Simulation summary

r2SCAN+rVV10 run on ZrO2:Ge (Pca2₁, Ge on 6.25% of cation sites), Zr30Ge2O64 SQS (one configuration), (111) film strained biaxially by -1%, collective polarization reversal, o-t-o path (remark: this method missed its lab check; the path passes a structure below both polar states; real films switch at far lower fields) finished: forward-switching intrinsic Ec, from the steepest gradient of the energy–polarization path = 10.1 MV/cm, backward-switching intrinsic Ec, from the steepest gradient of the energy–polarization path = 9.0 MV/cm
r2SCAN+rVV10 run on polar orthorhombic (Pca21) HfO2 with Mg on 3.12% of the cation sites and compensating vacancies on 1.56% of the O sites, (111) film at +2% biaxial strain, one quasi-random Hf31MgO63 cell, uniform polarization reversal with oxygen crossing the cation planes, through Pbcm (remark: this method missed its lab check; real films switch at far lower fields) finished: forward-switching intrinsic Ec, from the steepest gradient of the energy–polarization path = 18.9 MV/cm, backward-switching intrinsic Ec, from the steepest gradient of the energy–polarization path = 17.6 MV/cm
PBEsol run on polar orthorhombic (Pca21) ZrO2 with La on 6.25% of the cation sites and compensating vacancies on 1.56% of the O sites, with the dopants filling adjacent cation planes in turn, normal to the polar phase's c axis, stress-free, Zr30La2O63 cell, uniform polarization reversal with the polar and spacer layers swapping roles (remark: the same calculation in r2SCAN+rVV10 missed its lab check; real films switch at far lower fields) finished: forward-switching intrinsic Ec, from the steepest gradient of the energy–polarization path = 7.4 MV/cm, backward-switching intrinsic Ec, from the steepest gradient of the energy–polarization path = 7.6 MV/cm
PBEsol run on polar orthorhombic (Pca21) Hf0.5Zr0.5O2 with In on 3.12% of the cation sites and Ta on 3.12% of the cation sites, stress-free, one quasi-random Hf15Zr15InTaO64 cell, uniform polarization reversal with the polar and spacer layers swapping roles (remark: the same calculation in r2SCAN+rVV10 missed its lab check; another path to the same state is lower; real films switch at far lower fields) finished: forward-switching intrinsic Ec, from the steepest gradient of the energy–polarization path = 14.7 MV/cm, backward-switching intrinsic Ec, from the steepest gradient of the energy–polarization path = 15.0 MV/cm
PBEsol run on O-deficient orthorhombic Pca2_1 Hf0.75Zr0.25O2 with uncompensated vacancies on 4.69% of the O sites, zero stress, one Hf24Zr8O61 SQS supercell, coherent switching path through the t-phase (remark: the same calculation in r2SCAN+rVV10 missed its lab check; real films switch at far lower fields) finished: forward-switching intrinsic Ec, from the steepest gradient of the energy–polarization path = 13.2 MV/cm, backward-switching intrinsic Ec, from the steepest gradient of the energy–polarization path = 13.9 MV/cm
r2SCAN+rVV10 run on polar o-phase of HfO2 (Pca2₁), (001)-oriented film under -3% epitaxial (biaxial) strain, coherent switching by the shift-across (SA) path through Pbcm (remark: this method missed its lab check; real films switch at far lower fields) finished: forward-switching intrinsic Ec, from the steepest gradient of the energy–polarization path = 17.5 MV/cm, backward-switching intrinsic Ec, from the steepest gradient of the energy–polarization path = 17.5 MV/cm
LDA run on polar Pca2₁ Hf0.5Zr0.5O2 containing Ca on 6.25% of cation sites together with compensating O-site vacancies on 3.12% of O sites, cell relaxed to zero stress, single Hf15Zr15Ca2O62 SQS, all units switched together through Pbcm, oxygen penetrating the cation planes (remark: the same calculation in r2SCAN+rVV10 missed its lab check; real films switch at far lower fields) finished: forward-switching intrinsic Ec, from the steepest gradient of the energy–polarization path = 18.5 MV/cm, backward-switching intrinsic Ec, from the steepest gradient of the energy–polarization path = 18.6 MV/cm
PBEsol run on wurtzite ZnO with 6.25% uncompensated vacancies on the oxygen sublattice, zero stress, Zn48O45 supercell, homogeneous polarization switching via the layered hexagonal phase (remark: the same calculation in r2SCAN+rVV10 missed its lab check; real films switch at far lower fields) finished: forward-switching intrinsic Ec, from the steepest gradient of the energy–polarization path = 20.3 MV/cm, backward-switching intrinsic Ec, from the steepest gradient of the energy–polarization path = 20.3 MV/cm
LDA run on neodymium-doped wurtzite GaN (8.33% of cation sites), no applied stress, one quasirandom Ga44Nd4N48 supercell, single-domain homogeneous reversal by way of the h-BN-type structure (remark: the same calculation in r2SCAN+rVV10 missed its lab check; real films switch at far lower fields) finished: forward-switching intrinsic Ec, from the steepest gradient of the energy–polarization path = 36.8 MV/cm, backward-switching intrinsic Ec, from the steepest gradient of the energy–polarization path = 36.6 MV/cm
r2SCAN+rVV10 run on Pca2₁ ZrO2 with Al on 6.25% and Ta on 6.25% of the cation sites, cell relaxed to zero stress, single Zr28Al2Ta2O64 SQS, all units switched together through Pbcm, oxygen penetrating the cation planes (remark: this method missed its lab check; real films switch at far lower fields) finished: forward-switching intrinsic Ec, from the steepest gradient of the energy–polarization path = 14.0 MV/cm, backward-switching intrinsic Ec, from the steepest gradient of the energy–polarization path = 15.0 MV/cm
PBEsol run on Hf0.5Zr0.5O2 (polar orthorhombic, Pca2_1) co-doped with Gd on 12.5% and Ti on 6.25% of cation sites, with charge-compensating vacancies on 3.12% of the O sublattice, cell relaxed to zero stress, single Hf13Zr13Gd4Ti2O62 SQS, all units switched together through Pbcm, oxygen penetrating the cation planes (remark: the same calculation in r2SCAN+rVV10 missed its lab check; the polar phase is strongly distorted; real films switch at far lower fields) finished: forward-switching intrinsic Ec, from the steepest gradient of the energy–polarization path = 15.7 MV/cm, backward-switching intrinsic Ec, from the steepest gradient of the energy–polarization path = 22.2 MV/cm
r2SCAN run on ferroelectric orthorhombic phase of HfO2 with 25% Zr on cation sites, the dopants filling neighbouring cation layers perpendicular to [010] one after another, unclamped Hf24Zr8O64 supercell, homogeneous polarization inversion that interconverts the polar and nonpolar layers (remark: the same calculation in r2SCAN+rVV10 missed its lab check; another path to the same state is lower; real films switch at far lower fields) finished: forward-switching intrinsic Ec, from the steepest gradient of the energy–polarization path = 15.5 MV/cm, backward-switching intrinsic Ec, from the steepest gradient of the energy–polarization path = 15.5 MV/cm
r2SCAN+rVV10 run on polar Pca2₁ Hf0.5Zr0.5O2 containing Gd on 6.25% of cation sites together with compensating O-site vacancies on 1.56% of O sites, Hf15Zr15Gd2O63 SQS (one configuration), (111) film strained biaxially by -3%, collective polarization reversal, o-t-o path (remark: this method missed its lab check; real films switch at far lower fields) finished: forward-switching intrinsic Ec, from the steepest gradient of the energy–polarization path = 10.0 MV/cm, backward-switching intrinsic Ec, from the steepest gradient of the energy–polarization path = 4.9 MV/cm
PBEsol run on wz-Al0.67Sc0.33N with Hf and compensating vacancies on 6.25% and 2.08% of the cation lattice sites, respectively, no applied stress, one quasirandom Al28Sc16Hf3N48 supercell, single-domain homogeneous reversal by way of the h-BN-type structure (remark: the same calculation in r2SCAN+rVV10 missed its lab check; real films switch at far lower fields) finished: forward-switching intrinsic Ec, from the steepest gradient of the energy–polarization path = 6.8 MV/cm, backward-switching intrinsic Ec, from the steepest gradient of the energy–polarization path = 4.0 MV/cm
PBEsol run on polar o-phase of Hf0.5Zr0.5O2 (Pca2₁), (001) film, -1% biaxial strain, Hf16Zr16O64 SQS cell, homogeneous polarization switching with polar and spacer layers interchanged (remark: the same calculation in r2SCAN+rVV10 missed its lab check; real films switch at far lower fields) finished: forward-switching intrinsic Ec, from the steepest gradient of the energy–polarization path = 15.2 MV/cm, backward-switching intrinsic Ec, from the steepest gradient of the energy–polarization path = 15.1 MV/cm
LDA run on polar Pca2₁ Hf0.5Zr0.5O2 containing Al on 6.25% of cation sites together with compensating O-site vacancies on 1.56% of O sites, +2% biaxially strained (001) film, disorder represented by a single Hf15Zr15Al2O63 SQS, concerted polarization flip via Pbcm as the oxygens pass between cations from one side of their plane to the other (remark: the same calculation in r2SCAN+rVV10 missed its lab check; real films switch at far lower fields) finished: forward-switching intrinsic Ec, from the steepest gradient of the energy–polarization path = 18.1 MV/cm, backward-switching intrinsic Ec, from the steepest gradient of the energy–polarization path = 15.6 MV/cm